LaAu2AgZn2 (space group P-3m1) by PBEsol+D3 → atomic volume 18.9 A^3/atom